DFT results

[DFT-r2SCAN] triclinic Ca16RuSi7O32(11-1) surface in P1, #1: surface energy σ = 1.08 J/m^2
[DFT-r2SCAN] hexagonal CaPd5(11-20) surface in P6/mmm, #191: surface energy σ = 1.42 J/m^2
[DFT-r2SCAN] Li8Ag5 γ-brass(211) surface: surface energy σ = 0.71 J/m^2
[r²SCAN+rVV10] cubic Ti4Cd2N(331) surface in Fd-3m, #227: surface energy σ = 1.63 J/m^2
[DFT-r2SCAN] cubic PtCu3(221) surface in Pm-3m, #221: surface energy σ = 1.82 J/m^2
[DFT-r2SCAN] tetragonal YPd5Al2(100) surface in I4/mmm, #139: surface energy σ = 1.64 J/m^2
[DFT-r2SCAN] triclinic MnPd15Se32(-111) surface in P-1, #2: surface energy σ = 0.56 J/m^2
[DFT-r2SCAN] tetragonal Ta5Mo4Fe(110) surface in P4/mmm, #123: surface energy σ = 2.83 J/m^2
[DFT-r2SCAN] orthorhombic Ba3Ga2N4(101) surface in Pnna, #52: surface energy σ = 0.83 J/m^2
[DFT-r2SCAN] tetragonal CaHg3Sn(105) surface in I4mm, #107 (remark: perhaps lowered by a distortion): surface energy σ = 0.27 J/m^2
[DFT-r2SCAN] hexagonal GdCo3B2(0001) surface in P6/mmm, #191: surface energy σ = 2.29 J/m^2
[DFT-r2SCAN] orthorhombic Rh3Ge4(211) surface in Pnma, #62: surface energy σ = 1.30 J/m^2